Calculated properties

LDA run on antipolar orthorhombic Hf₀.₅Zr₀.₅O₂ (space group Pbca) in which lanthanum and germanium substitute for 12.5% and 6.25% of the cations, respectively, and 3.12% of the oxygen sites are left empty to compensate, unstressed, disorder represented by a single Hf₁₃Zr₁₃La₄Ge₂O₆₂ quasirandom cell (remark: not checked against measurements) finished: shortest cell edge in the pseudocubic setting = 5.043 angstrom, b_pc (a_pc ≤ b_pc ≤ c_pc) = 5.099 angstrom, longest edge of the pseudocubic cell = 5.200 angstrom
ωB97M-V//ωB97X-D3(BJ) run on gas-phase dissociation SiI(NMe2)⁺ → Si(NMe2) + I⁺ (remark: not checked against measurements) finished: D(0 K) = 5.04 eV
B2GP-PLYP-D3(BJ)//ωB97X-D3(BJ) run on reaction C₂HF₅(g) + e⁻ → C₂F₅⁺(g) + H(g) + 2e⁻, parent molecule: pentafluoroethane (remark: this method's mean absolute error is over its lab check's limit) finished: E_th (thermochemical, 0 K) = 13.58 eV
HSE06 (partly with r²SCAN force constants) + T-matrix and Boltzmann transport run on AlAs (aluminium arsenide), B substituting for As, q = -2, without phonon-carrier scattering (remark: the same calculation in r2SCAN missed its lab check on dopants that give free carriers; the defect's scattering is probably a little low) finished: lattice contribution to the thermal conductivity at 300 K with 1 × 10¹⁷ defects per cm³ = 99.9 W/(m K), k_L (300 K, defect conc. 1e18 cm⁻³) = 98.4 W/(m K), lattice thermal conductivity at 300 K for a defect concentration of 1 × 10¹⁹ cm⁻³ = 86.7 W/(m K), lattice contribution to the thermal conductivity at 300 K with 1 × 10²⁰ defects per cm³ = 51.2 W/(m K), phononic thermal conductivity at 300 K with 1 × 10²¹ defects per cubic centimetre = 19.2 W/(m K)
r²SCAN+rVV10 with HSE06 band edges run on 3R-indium(II) selenide, O substituting for Se, Wyckoff 3a site, 3-fold coordinated by In, mean neighbour distance 2.65 Å finished: only thermodynamically stable charge state = 0.00 e
PBEsol (partly with r²SCAN force constants) + T-matrix and Boltzmann transport run on wurtzite AlN (P63mc), Mn on Al's site, neutral, 4 unpaired electrons, averaged over directions (remark: the same calculation in r2SCAN missed its lab check; leaves out scattering by the defect's spin or reorientation; sensitive to a small gap between the defect's levels) finished: lattice contribution to the thermal conductivity at 300 K with 1 × 10¹⁷ defects per cm³ = 311 W/(m K), k_L (300 K, defect conc. 1e18 cm⁻³) = 302 W/(m K), lattice thermal conductivity at 300 K for a defect concentration of 1 × 10¹⁹ cm⁻³ = 245 W/(m K), lattice contribution to the thermal conductivity at 300 K with 1 × 10²⁰ defects per cm³ = 125 W/(m K), phononic thermal conductivity at 300 K with 1 × 10²¹ defects per cubic centimetre = 40.2 W/(m K)
transition-state theory on r²SCAN+rVV10 run on F-covered amorphous HfO₂ (6.7 F atoms/nm²), ligand transfer F* + Al(CH3)3 → CH3* + AlF(CH3)2, which hands CH3 to a top Hf atom (originally bonded to 5 F and 1 O), surface unit cell of 1.19 nm² (remark: this method missed its lab check on barriers; a higher saddle may lie on the way; a lower path may exist; one patch of a glass that a learned potential made; the products lie above the transition state; the surface is metastable, as it has a lower form) finished: log10(rate/s⁻¹) per free site, from the gas at 1 Torr and 350 °C = 3.8, base-10 logarithm of the forward rate constant in s⁻¹ at 150 °C, with the adsorbed state as the initial state = 6.1, base-10 logarithm of the forward rate constant in s⁻¹ at 250 °C, with the adsorbed state as the initial state = 7.2, base-10 logarithm of the forward rate constant in s⁻¹ at 350 °C, with the adsorbed state as the initial state = 8.0
HSE06 run on single oxygen vacancy near the interface between (100)-oriented orthorhombic Hf₀.₅Zr₀.₅O₂ and the amorphous SiO₂ beneath it, o-Hf₀.₅Zr₀.₅O₂, 1.8 Å from interface 2, 1×Hf + 2×Zr coordination (remark: one site in one model; shallow levels aren't counted) finished: favored charge state at E_F = E_V of orthorhombic Hf₀.₅Zr₀.₅O₂ = 2 e, favored charge state at E_F = E_C of orthorhombic Hf₀.₅Zr₀.₅O₂ = -2 e
r²SCAN on HSE06 geometries run on 3C-SiC (F-43m), interstitial C, 3C polytype, charge 0, spin 1, about D2d symmetry, nucleus: Si with 4 C at 1.88 to 1.90 Å, 3.05 Å from the atom with the most spin, mean of 4 alike (remark: the isotropic part lacks core polarization) finished: isotropic ²⁹Si hyperfine parameter A_iso = -4.29 MHz, b(²⁹Si) (A∥ = a + 2b) = -0.40 MHz
rev-vdW-DF2 run on crystalline Ir₄F₂₀, molecular solid, space group: P21/c, formula units per primitive cell: 2, packing: hypothetical, from the Rh analog finished: average Ir–F bond length = 1.930 angstrom, nearest F–F distance between neighbouring molecules = 2.85 angstrom, shortest intermolecular Ir···F distance = 3.55 angstrom
r²SCAN+rVV10 run on β-Si₃N₄(0001) with surface densities of 6.0 nm⁻² OH and 6.0 nm⁻² NH, following replacement of 0.7 nm⁻² OH with F, surface unit cell of 1.50 nm² (remark: the starting surface has a lower form) finished: Q_Bader (mean, before modification) of surface Si that ends up bonded to 1 added F = 3.25 e, mean Bader charge of surface Si bonded to 1 added F, after modification = 3.26 e, mean Si–N back-bond length before modification, for back bonds that stay intact, surface Si bonded to 1 of the added F = 1.724 angstrom, mean d(Si–N) of intact back bonds, post-modification, surface Si with 1 added F = 1.711 angstrom
PBEsol + Boltzmann transport with a constant mean free path run on Ir₃Hf₅ (#193), at the r2SCAN equilibrium geometry (remark: the same calculation in r2SCAN missed its lab check; so anisotropic that a polycrystal's value can lie far from the mean) finished: Hall carrier density at 295 K from the absolute value of the average Hall coefficient = 2.60 ×10²² cm⁻³, μ_H/λ at 295 K (mean free path λ in nm) = 1.26 cm2/V·s
ωB97M-V//r²SCAN+rVV10 run on benzotriazole adsorbed on diamond(100)-(2×1), with one H on each dimer atom, coverage 0.99 per nm², intact (remark: not checked against measurements) finished: energy of adsorption, negative when adsorption is favorable = -0.70 eV
r²SCAN+rVV10 run on bare Al(111), band of the Al-Cl stretch of Cl bonded to Al (one mode per cell) at the reacting site after the step HfCl4 → HfCl3* + Cl*, 1.1 nm² cell (remark: such values missed their lab check in r2SCAN+rVV10; the product may have lower forms) finished: ν̃_harm = 431 cm^-1
ωB97M(2)//PBE0-D3(BJ) run on gas-phase reaction CoCl2(NHMe2) → CoCl2 + HNMe2 (remark: this method missed its lab check) finished: bond dissociation enthalpy at 298 K = 125.6 kJ/mol
r²SCAN+SOC run on Ni₂BaGe₂ (#139), at the r2SCAN equilibrium geometry finished: Sharvin conductance per unit area through the (001) plane = 0.252 ×10¹⁵ S/m², Sharvin conductance per unit area through the (100) plane = 0.639 ×10¹⁵ S/m², Sharvin conductance per unit area through the (110) plane = 0.591 ×10¹⁵ S/m², Sharvin conductance per unit area through the (101) plane = 0.635 ×10¹⁵ S/m², Sharvin conductance per unit area through the (111) plane = 0.593 ×10¹⁵ S/m²
B2GP-PLYP-D3(BJ)//ωB97X-D3(BJ) run on dissociative attachment process e + CBr₂I → I + CBr₂⁻ in the gas phase (remark: not checked against measurements) finished: E_th (thermochemical, 0 K) = -0.14 eV
r2SCAN run on amorphous In2O3, O atom (bonded to 3 In; 3.04 Å from the defect) at interstitial H (charge -1; as a hydroxyl; nearest metals In at 2.6 Å, In at 2.7 Å, In at 3.0 Å, In at 3.2 Å and In at 3.2 Å) (remark: not checked against measurements; a learned potential made the glass; it may ionize in a larger cell; metals trap two of the electrons, and in HSE06 such forms are almost never as stable as charge +1; includes a lasting rearrangement of the glass; without the cell's charged background, about 0.2 eV higher per unit of positive charge; with the core hole its sign may differ) finished: initial-state O 1s core-level shift (CLS) from the mean O binding energy in the defect-free film = 0.20 eV, O 1s binding energy shift without final-state effects, relative to the same atom in the absence of the defect = 0.29 eV
ωB97M-V//ωB97X-D3(BJ) run on the gas-phase dissociation Sn(SH)4⁻ → Sn(SH)3 + SH⁻ (remark: not checked against measurements) finished: D(0 K) = 2.14 eV
RPBE//rev-vdW-DF2 run on reaction Rh(chd)* + O* → Rh(cyclo[CH2CHCHCHCHCH])* + OH* on Rh(111), chd: 1,3-cyclohexadiene finished: E_act vs. separately adsorbed reactants = 1.21 eV
CCSD(T)//PBE0-D3(BJ) run on gas-phase reaction NbH5 + NH3 → NbH4(NH2) + H2 (remark: not checked against measurements) finished: ΔH_298K for the reaction = -146.2 kJ/mol
LAK on r²SCAN geometries run on P6_3mc ZnO with a substitutional H_O concentration of 8.8×10²⁰ cm⁻³ (2.08% of O sites), ordered doping, neutral 3m-symmetry centers, lattice parameters constrained to undoped r2SCAN values, excluding spin-orbit coupling (remark: the same calculation in HSE06 missed its lab check; another form is close in energy, and other methods may prefer it) finished: Burstein–Moss shift of the undoped host at the same electron concentration in the rigid-band approximation = 1.140 eV, optical effective mass m*_opt from rigidly filling the undoped host's conduction band with as many electrons = 0.438 m_e, unscreened plasma energy of the undoped host in the rigid-band approximation at the same electron concentration = 1.67 eV
PBE0-D3(BJ)//ωB97X-D3(BJ) run on reaction GeO(OH)(g) + e⁻ → GeO(g) + OH⁻(g) (remark: not checked against measurements) finished: E_th (thermochemical, 0 K) = 0.17 eV
LAK on r²SCAN geometries run on crystalline silicon (Fd-3m) with 3.9×10²⁰ cm⁻³ of antimony impurities occupying 0.781% of the lattice sites, periodic neutral impurities, r2SCAN lattice of the undoped host, spin-orbit coupling neglected (remark: not checked against measurements) finished: ratio of free-electron concentration to dopant concentration = 1